DFT-r2SCAN predicts that SrBiAsO6 in P312 (+2.4% biaxial strain in the (0001) plane, other dimensions held) (remark: without LO-TO splitting) has a highest zone-center phonon frequency of 638 cm-1.
PET-OMat-S (machine-learned potential) predicts that LuRhF6 in R-3 (remark: without LO-TO splitting) has a highest zone-center phonon frequency of 610 cm-1.
DFT-PBEsol gives Ca$_{2}$ZnO$_{3}$ in P$\bar{3}$m1, no. 164 a theoretical smallest direct gap of 3.308 eV.
r2SCAN+rVV10 gives YZr$_{2}$Ni$_{2}$ in I4/mmm, no. 139 a density of states within about 0.2 eV of the Fermi level of 0.741 states/eV per atom.